First-principles data

rhombohedral Sc3S2 in R-3c, (0001) facet, 8.8 Å slab
functional: r²SCAN+D3(BJ)
work function: 4.1 eV

AuIn, (001)-oriented film, ~13 Å thick, outermost In replaced by Sn
functional: HSE06 hybrid DFT
work function: 4.5 eV

HfZrTa2Si2, (100)-oriented film, ~8 Å thick, outermost Ta replaced by Mo
functional: DFT-LDA
remark: doubtful
work function: 4.5 eV

tetragonal MgIr2O6 in P4_2/mnm, (001) facet, 18.5 Å slab
functional: r2SCAN meta-GGA
work function: 5.9 eV